DFT results

PBEsol on HSE06 geometries run on AlN, S-on-N substitution, charge 0, spin 1/2, about Cs symmetry, nucleus: Al with 3 N at 1.88 to 1.89 Å and 1 S at 2.31 Å, with the most spin finished: quadrupole coupling constant CQ(²⁷Al) = 7.14 MHz, net unpaired spin inside the atomic Voronoi polyhedron = 0.223 electrons